Calculated properties

formula	symmetry	case	functional	remark	computed bandgap [eV]	experimental value
CsH(101̄0)	P6₃/mmc, No. 194	18.6 Å slab	r2SCAN	doubtful	2.10	CsH (Fm-3m): band gap 4.4 eV (at zero pressure)
SrGeN₂(110)	I4̄2d, No. 122	4.0 Å slab	HSE06	-	2.51	-